At the r2SCAN with HSE06 band edges level, Ni substituting for Al in ScAl7N8 (Cm, #8) (ordered-alloy cell, site 2a, N coordination number 4, mean interatomic distance to these N atoms 1.91 Å) (remark: the carriers may be the host's own; a charge may not be stable; this method missed its lab check) shows a max. stable charge state q of 2 e. According to HSE06, Cd substituting for Zr in ZrO2 (Pca21, #29) (remark: a further charge may be stable) has a max. stable charge state q of 0.00 e and a lowest charge state that is stable of -2 e. According to HSE06, B substituting for N in Si2CN4 (Aea2, #41) (at the 8b Wyckoff position with 1 C nearest neighbours, average distance 1.21 Å) has a max. stable charge state q of 2 e. At the DD-RSH-CAM level, Zr substituting for Y in bixbyite Y2O3 (substitutional site 8a, coordination number 6 with O ligands, mean bond length at the site 2.28 Å) (remark: a lower state may be missing; a further charge may be stable; this method missed its lab check) shows a max. stable charge state q of 1 e. According to DD-RSH-CAM, the P interstitial in CdI2-type HfS2 (remark: a lower state may be missing; the guest may have taken a host atom's site; a further charge may be stable; this method missed its lab check) has a max. stable charge state q of 3 e. At the dielectric-dependent range-separated hybrid r2SCAN level, Li interstitial impurity inside a free-standing trigonal-prismatic (2H) WSe2 monolayer (remark: a further charge may be stable) shows an upper limit of the stable charge-state range of 0.00 e and a stable charge state, min. of -1 e. According to r2SCAN with HSE06 band edges, Pt substituting for Ga in ZnInGaO4 (R3m, #160) has a max. stable charge state q of 2 e and a lowest charge state that is stable of -1 e. At the DD-RSH-CAM level, C on Al's site in wurtzite AlN (P63mc) (remark: this method missed its lab check) shows a max. stable charge state q of 1 e and a lowest charge state that is stable of -1 e. According to r2SCAN with HSE06 band edges, the Zn interstitial in hexagonal La2O3 (remark: a lower state may be missing; a further charge may be stable) has a max. stable charge state q of 2 e. At the DD-RSH-CAM level, Nb substituting for Si in zircon-type ZrSiO4 (remark: this method missed its lab check) shows a max. stable charge state q of 1 e and a lowest charge state that is stable of -1 e. At the DD-RSH-CAM level, Sn substituting for Cd in wurtzite CdSe (P63mc, #186) (remark: a further charge may be stable) shows a max. stable charge state q of 2 e and a lowest charge state that is stable of 0.00 e. At the r2SCAN+rVV10 with HSE06 band edges level, Re substituting for In in zincblende InAs (F-43m, #216) (remark: a charge may not be stable; this method missed its lab check) shows a max. stable charge state q of 2 e. According to r2SCAN+rVV10 with HSE06 band edges, Te substituting for Sb in zincblende InSb (F-43m, #216) (remark: this method missed its lab check) has a max. stable charge state q of 1 e and a lowest charge state that is stable of 0.00 e. According to r2SCAN with HSE06 band edges, the H interstitial in InAl7N8 (Cm, #8) (alloy with an ordered atomic arrangement) (remark: a lower state may be missing) has a max. stable charge state q of 1 e and a lowest charge state that is stable of -1 e. At the DD-RSH-CAM level, Pd substituting for Sn in rutile SnO2 (remark: the carriers may be the host's own; a charge may not be stable) shows a max. stable charge state q of 2 e. At the DD-RSH-CAM level, Cd substituting for Si in zincblende GeSi (remark: a charge may not be stable) shows a max. stable charge state q of 1 e and a lowest charge state that is stable of -2 e. According to DD-RSH-CAM, W substituting for Si in 3C-SiC has a max. stable charge state q of 2 e and a lowest charge state that is stable of 0.00 e. At the r2SCAN with HSE06 band edges level, Gd on Ge's site in diamond-cubic Ge (Fd-3m) (remark: a charge may not be stable; a further charge may be stable; this method missed its lab check) shows a max. stable charge state q of 1 e and a lowest charge state that is stable of -1 e. According to r2SCAN with HSE06 band edges, W substituting for Dy in Dy2O3 (Ia-3, #206) (substitutional site 8a, coordination number 6 with O ligands, mean bond length at the site 2.28 Å) has a max. stable charge state q of 3 e. At the DD-RSH-CAM level, Ru substituting for Al in In3AlAs4 (P-43m, #215) (alloy with an ordered atomic arrangement) shows a max. stable charge state q of 1 e and a lowest charge state that is stable of -1 e. According to r2SCAN with HSE06 band edges, P substituting for Hf in hafnon (HfSiO4) (remark: a further charge may be stable; this method missed its lab check) has a max. stable charge state q of 1 e and a lowest charge state that is stable of -3 e. According to HSE06, a vacancy of Mo beside O on S's site in free-standing monolayer 2H-MoS2 (remark: a charge is only barely stable) has an upper limit of the stable charge-state range of 1 e and a stable charge state, min. of -2 e. At the r2SCAN with HSE06 band edges level, interstitial W in cubic SrTiO3 (Pm-3m) (remark: a lower state may be missing; a further charge may be stable) shows a max. stable charge state q of 6 e and a lowest charge state that is stable of 0.00 e. According to DD-RSH-CAM, Fe substituting for W in 2H-WS2 (P63/mmc, #194) (remark: this method missed its lab check) has a max. stable charge state q of 0.00 e. According to DD-RSH-CAM, W substituting for Al in YAl3N4 (Cm, #8) (ordered-alloy cell, site 2a, N coordination number 4, mean interatomic distance to these N atoms 1.96 Å) has a max. stable charge state q of 3 e and a lowest charge state that is stable of -1 e. According to r2SCAN with HSE06 band edges, As substituting for O in bromellite (BeO) (remark: a further charge may be stable; this method missed its lab check) has a max. stable charge state q of 5 e and a lowest charge state that is stable of -1 e. At the r2SCAN with HSE06 band edges level, the Cu interstitial in yttrium aluminum garnet (Y3Al5O12) (remark: a lower state may be missing; the carriers may be the host's own; a charge may not be stable; a further charge may be stable) shows a max. stable charge state q of 3 e. At the DD-RSH-CAM level, the N interstitial in α-GeSe (remark: a lower state may be missing; a further charge may be stable; this method missed its lab check) shows a max. stable charge state q of 1 e. At the DD-RSH-CAM level, Cl substituting for Se in Ge4Se3S (P-1, #2) (chemically ordered alloy, 2i site, 3 Ge neighbors, mean bond length 2.56 Å) (remark: this method missed its lab check) shows a max. stable charge state q of 1 e and a lowest charge state that is stable of -1 e. According to dielectric-dependent range-separated hybrid r2SCAN, Y on Mo's site in free-standing monolayer 2H-MoTe2 (remark: a charge is only barely stable) has an upper limit of the stable charge-state range of 1 e and a stable charge state, min. of -2 e. According to DD-RSH-CAM, C substituting for Ti in rhombohedral BaTiO3 (R3m, #160) (remark: the carriers may be the host's own; a charge may not be stable) has a max. stable charge state q of 4 e. At the HSE06 level, the B interstitial in CuAu-ordered GaAlAs2 (P-4m2, #115) (alloy with an ordered atomic arrangement) (remark: a lower state may be missing; a further charge may be stable; this method missed its lab check) shows a max. stable charge state q of 1 e and a lowest charge state that is stable of -1 e.